First-principles data

With GGA-PBEsol, we obtain for Co₃Al₅ (Pm) (+2% biaxial strain parallel to (001), zero out-of-plane strain) an average distance from each atom to its closest neighbor of 2.434 Å, a d_min(Al–first shell) of 2.369 Å and a longest center-to-vertex distance in the Al coordination polyhedron of 2.897 Å.

With GGA-PBEsol, we obtain for Pb₃Sn₃S₅Se (Cm) (-4.5% biaxial strain parallel to (001), zero out-of-plane strain) (remark: doubtful: the cells may differ in a second way, such as a distortion that only some of them made, so their differences needn't come from the stated change) an average distance from each atom to its closest neighbor of 2.775 Å, a d_min(Sn–first shell) of 2.732 Å and a longest center-to-vertex distance in the Sn coordination polyhedron of 3.130 Å.

With GGA-PBE, we obtain for Hf₂SiGe (Pmmm) (keeping the Ti₂SiGe lattice) an average distance from each atom to its closest neighbor of 2.637 Å and an average distance from the Hf site to its 12 nearest neighbors of 2.813 Å.

With GGA-PBE, we obtain for ZnSiO3 (Ibam) (+2.4% uniaxial strain along [001], other dimensions held) an average distance from each atom to its closest neighbor of 1.716 Å, a d_min(Si–first shell) of 1.644 Å and a longest center-to-vertex distance in the Si coordination polyhedron of 1.662 Å.

With GGA-PBEsol, we obtain for rutile (titanium dioxide) (uniaxial [110] strain of +4.5%, laterally clamped) an average distance from each atom to its closest neighbor of 1.953 Å, a d_min(Ti–first shell) of 1.936 Å and a longest center-to-vertex distance in the Ti coordination polyhedron of 2.083 Å.

Calculations on WTeCrO9 (P3m1) (on the lattice of WTeMoO9) with GGA-PBE (remark: doubtful) yield an average distance from each atom to its closest neighbor of 1.798 Å and an average distance from the Cr site to its 6 nearest neighbors of 1.861 Å.

Calculations on Hg₂SeTe (P3m1) (keeping the Cd₂SeTe lattice) with GGA-PBE yield an average distance from each atom to its closest neighbor of 2.736 Å and an average distance from the Hg site to its 4 nearest neighbors of 2.781 Å.

Calculations on HfZr₃O₈ (C2/m) (uniaxial [010] strain of -4.5%, laterally clamped) with GGA-PBEsol yield an average distance from each atom to its closest neighbor of 2.048 Å, a d_min(O–first shell) of 2.039 Å and a longest center-to-vertex distance in the O coordination polyhedron of 2.077 Å.

With r²SCAN, we obtain for Ca₄HfN₄ (P1̄) (+2% biaxial strain parallel to (100), zero out-of-plane strain) an average distance from each atom to its closest neighbor of 2.244 Å, a d_min(N–first shell) of 2.063 Å and a longest center-to-vertex distance in the N coordination polyhedron of 2.091 Å.

Calculations on InSb₃Se₃Te₃ (Cm) (keeping the BiSb₃Se₃Te₃ lattice) with PBE+D3(BJ) yield an average distance from each atom to its closest neighbor of 2.917 Å and an average distance from the In site to its 6 nearest neighbors of 2.998 Å.

Calculations on VWN₂ (R3̄m) (keeping the ZrWN₂ lattice) with GGA-PBEsol yield an average distance from each atom to its closest neighbor of 2.200 Å and an average distance from the V site to its 6 nearest neighbors of 2.191 Å.

With GGA-PBE, we obtain for a sheet of WNI an average distance from each atom to its closest neighbor of 2.329 Å, a thickness between the outermost atoms of 2.937 Å, a cell length a of 3.293 Å and an average distance from the I site to its 3 nearest neighbors of 2.944 Å.

Calculations on Sn₃CdO₄ (P4mm) (keeping the Sn₃ZnO₄ lattice) with PBE+D3(BJ) yield an average distance from each atom to its closest neighbor of 2.216 Å and an average distance from the Cd site to its 4 nearest neighbors of 2.289 Å.

With r²SCAN, we obtain for HfNbCr2Mo4 (P4/mmm) (+2% uniaxial strain along [001], other dimensions held) an average distance from each atom to its closest neighbor of 2.718 Å, a d_min(Nb–first shell) of 2.708 Å and a longest center-to-vertex distance in the Nb coordination polyhedron of 2.708 Å.

With r²SCAN, we obtain for La2IrIn8 (P4/mmm) (+3.6% biaxial strain in the (001) plane, other dimensions held) an average distance from each atom to its closest neighbor of 3.149 Å, a d_min(La–first shell) of 3.365 Å and a longest center-to-vertex distance in the La coordination polyhedron of 3.759 Å.

Calculations on Ga₆Se₇ (P2₁/m) (+1.5% biaxial strain parallel to (001), zero out-of-plane strain) with GGA-PBEsol yield an average distance from each atom to its closest neighbor of 2.555 Å, a d_min(Se–first shell) of 2.470 Å and a longest center-to-vertex distance in the Se coordination polyhedron of 2.815 Å.

With GGA-PBEsol, we obtain for PtPd₂ (P3̄m1) (keeping the PtNi₂ lattice) an average distance from each atom to its closest neighbor of 2.539 Å and an average distance from the Pd site to its 12 nearest neighbors of 2.587 Å.

Calculations on BaCa₂Sb₂ (P3̄m1) (keeping the BaCa₂Bi₂ lattice) with DFT-LDA yield an average distance from each atom to its closest neighbor of 3.222 Å and an average distance from the Sb site to its 7 nearest neighbors of 3.348 Å.

With GGA-PBE, we obtain for HfZr₂Ni₃ (Amm2) (uniaxial [100] strain of +3.6%, laterally clamped) an average distance from each atom to its closest neighbor of 2.698 Å, a d_min(Zr–first shell) of 2.720 Å and a longest center-to-vertex distance in the Zr coordination polyhedron of 2.784 Å.

With GGA-PBEsol, we obtain for B1 lanthanum phosphide (strained +1.2% in shear between [110] and [001]) an average distance from each atom to its closest neighbor of 2.988 Å, a d_min(P–first shell) of 2.988 Å and a longest center-to-vertex distance in the P coordination polyhedron of 2.988 Å.

Calculations on Y₂ScAlO₆ (R3̄) (keeping the La₂ScAlO₆ lattice) with GGA-PBEsol yield an average distance from each atom to its closest neighbor of 2.023 Å and an average distance from the Y site to its 3 nearest neighbors of 2.246 Å.

Calculations on Li₄TaCo₃O₈ (R3̄m) (uniaxial [0001] strain of -4.5%, laterally clamped) with GGA-PBEsol yield an average distance from each atom to its closest neighbor of 2.005 Å, a d_min(Li–first shell) of 2.023 Å and a longest center-to-vertex distance in the Li coordination polyhedron of 2.109 Å.

With GGA-PBE, we obtain for β-silicon nitride (strained +4.5% in shear between [0001] and [112̄0]) an average distance from each atom to its closest neighbor of 1.744 Å, a d_min(Si–first shell) of 1.742 Å and a longest center-to-vertex distance in the Si coordination polyhedron of 1.754 Å.

With GGA-PBE, we obtain for MgFe₂B₂ (I4/mmm) (keeping the LuFe₂B₂ lattice) an average distance from each atom to its closest neighbor of 2.181 Å and an average distance from the Mg site to its 16 nearest neighbors of 2.761 Å.